LAK on r2SCAN geometries run on amorphous In-Zn oxide (In:Zn = 1:5), Zn atom (bonded to 4 O; 3.12 Å from the defect) at an O vacancy (charge +2; the missing O was bonded to 1 In and 2 Zn; nearest metals In at 2.1 Å, Zn at 2.3 Å, Zn at 2.4 Å, Zn at 3.1 Å and Zn at 3.1 Å) (remark: such values missed their lab check; a learned potential made the glass) finished: QCC C_Q for Zn-67 = -10.1 MHz
B3LYP-D4/C-PCM run on the first transition state in the aqueous cleavage of the B-O bond of B(OH)2-OSi(OH)3 (a cluster model of borosilicate glass) by HF, 1 further explicit water, etchant at 1 mol/L, associative path; at this point: B-F forms and H transfer finished: B–O distance to the leaving group = 1.418 Å, magnitude of the imaginary frequency ν‡ = 381 1/cm, bond-forming B–F distance = 1.833 Å, entering group–reaction centre–leaving group angle = 100 degrees